r²SCAN gives Mg2HfZrAs4 (#119) a net magnetic moment of 0.0 μB per atom.
r²SCAN+rVV10 predicts that Tl2O (R-3m) has a net magnetic moment of 0.0 μB per atom.
r²SCAN+rVV10 predicts that 2H-copper gallium oxide has a net magnetic moment of 0.0 μB per atom.
r²SCAN+rVV10 gives silver tetrachloropalladate (Ag2PdCl4) (#64) a net magnetic moment of 0.0 μB per atom.
r²SCAN+D4 predicts that Ga2SeS (#164) has a net magnetic moment of 0.0 μB per atom.
PBE predicts that FeB-type thorium monosilicide has a net magnetic moment of 0.0 μB per atom.
r²SCAN predicts that LiYPtPb (#216) has a net magnetic moment of 0.0 μB per atom.
r²SCAN predicts that LaAl11SiO17N2 (#36) has a net magnetic moment of 0.0 μB per atom.
r²SCAN+rVV10 gives ThTeS (#189) a net magnetic moment of 0.0 μB per atom.
r²SCAN predicts that Na3MgH5 (P4/mbm) has a net magnetic moment of 0.0 μB per atom.
r²SCAN gives LiBi2Te4 (#166) a net magnetic moment of 0.0 μB per atom.
r²SCAN predicts that NaTl2YF6 (#225) has a net magnetic moment of 0.0 μB per atom.
r²SCAN+rVV10 gives CsTlO (C2/m) a net magnetic moment of 0.0 μB per atom.
r²SCAN+rVV10 gives ZrCu2P2 (#164) a net magnetic moment of 0.0 μB per atom.
r²SCAN predicts that InTaS2 (#166) has a net magnetic moment of 0.0 μB per atom.
rev-vdW-DF2 predicts that NdTe2Se (#63) (remark: 4f moments left out) has a net magnetic moment of 0.0 μB per atom.